DFT results

SrMgSn3 in I-4m2 by DFT-PBEsol → lowest zone-centre optic mode frequency (negative when imaginary) 54.06 cm-1
ordered Sn<sub>0.5</sub>Ge<sub>0.4</sub>Si<sub>0.1</sub> in I-4, no. 82 by DFT (LDA) → D(E) averaged from about 0.4 eV below to about 0.4 eV above E<sub>F</sub> 0.035 states/eV per atom, shear modulus (VRH average) 38.44 GPa, Young's modulus (Voigt–Reuss–Hill average) 94.32 GPa, elastic stiffness constant C<sub>11</sub> 102.0 GPa, elastic stiffness constant C<sub>12</sub> 31.88 GPa, elastic stiffness constant C<sub>13</sub> 38.87 GPa
Rb<sub>2</sub>NaGaI<sub>4</sub> in P2/m, no. 10 by HSE03 → atomic volume 43.2 Å3/atom
Rh3CoGa2 in P-3m1 by DFT-PBEsol → lowest zone-centre optic mode frequency (negative when imaginary) 129.2 cm-1
SrCa2Sb2 in P-3m1 by DFT-PBEsol (remark: without LO-TO splitting) → maximum zone-center phonon frequency (no LO-TO splitting) 191 cm-1
InGaBi2 in I-42d by DFT (r2SCAN) → cell length a 6.563 Å, c 13.06 Å, density ρ 7.115 g cm⁻³, average distance from each atom to its closest neighbor 2.798 Å
ordered Ga<sub>0.25</sub>Sc<sub>0.25</sub>In<sub>0.5</sub>N in I4/mmm, no. 139, at 8 GPa by DFT (r2SCAN) → lowest zone-centre optic mode frequency (negative when imaginary) -106.3 cm-1
Cd5S4Se in Cm, +4.5% uniaxial strain along [010] by hybrid DFT (HSE06) → calculated smallest valence-to-conduction band gap at the same k-point 1.821 eV, strain energy per atom 8.124 meV/atom, uniaxial tensile stress (negative in compression) 2.218 GPa
Ba2MgTe2Cl2 in I4/mmm by r2SCAN+rVV10+SOC → conduction-band effective mass 0.52 m_e
marcasite-type ruthenium diarsenide, +1% uniaxial strain along [001] by hybrid DFT (HSE06) → calculated band gap 0.93 eV; vs measured: unstrained RuAs2 (Pnnm): optical gap = 0.8 eV (300 K, direct, approximate)
ordered ZnSe<sub>0.5</sub>Te<sub>0.5</sub> in Pmc2<sub>1</sub>, no. 26 by PET-OMat-S (machine-learned potential) → lowest zone-centre optic mode frequency (negative when imaginary) 42.46 cm-1
ordered HgTeSe<sub>1.5</sub>S<sub>0.5</sub> in Cm, no. 8, -0.75% biaxial strain in the (001) plane by r2SCAN+D3(BJ) → largest Se–ligand distance in the first coordination shell 2.799 Å, out-of-plane strain ε<sub>⊥</sub> for the (001) orientation 0.364 %
CaMg<sub>2</sub>Cd<sub>2</sub> in I4/mmm, no. 139, on the lattice of CaMg2Zn2 by DFT-PBEsol → D(E) averaged from about 0.2 eV below to about 0.2 eV above E<sub>F</sub> 0.513 states/eV per atom
NaIr<sub>2</sub> in Fd-3m, no. 227 by WC → D(E) averaged from about 0.2 eV below to about 0.2 eV above E<sub>F</sub> 1.766 states/eV per atom
TiTaAlC in P6<sub>3</sub>mc, no. 186 by DFT (LDA) → calculated band gap 0.00 eV
RbBiO<sub>2</sub> in C2/c, no. 15 by DFT-PBEsol (remark: doubtful) → average distance from each atom to its closest neighbor 2.275 Å, conventional-cell β 124.0 degrees